DFT results

Crystal & Case & Theory & Remark & Result \\
\hline
the reaction SiFCH3* → CH3* + SiF* on Ni-terminated δ-Ni2Si(100) (axes b < a < c) & - & RPBE//rev-vdW-DF2 & not checked against measurements & energy of reaction with all species adsorbed separately 0.10 eV \\
otherwise H-covered 4H-SiC(000-1) with bilayer steps & reaction SiHCl3(g) → SiHCl2* + Cl* (dissociative adsorption) at two neighbouring atoms of a step's edge (bare Si and bare Si), 2.62 nm² cell & rev-vdW-DF2//r2SCAN+rVV10 & r2SCAN+rVV10 missed its lab check on barriers; a lower path may exist; a spin crossing wasn't calculated; its electronic state is in doubt & activation energy from the adsorbed state 0.11 eV; activation energy of the reverse reaction 2.84 eV; energetic span δE, max(E$_j$ − E$_i$) with state j after state i 0.11 eV \\